First-principles data

amorphous HfO2 with 6.7 OH/nm², reaction O-H* + Ru(tmm)(CO)3 → O-Ru(CO)3(tmm·H)* (Ru(tmm)(CO)3 = tricarbonyl(trimethylenemethane)ruthenium) at a full inhibitor layer of butylphosphonic acid (bound by BuPO3H2 + OH* → PC4H10O3* + H2O; 3.3 per nm²), less one molecule per cell,, 1.19 nm² of surface per supercell | HSE06-D3(BJ)//r2SCAN+rVV10 (remark: not checked against measurements; a product has no bond to the surface, and might desorb; one patch of a glass that a learned potential made) | ΔE_r for forming the adsorbed products from the non-interacting reactants: -0.51 eV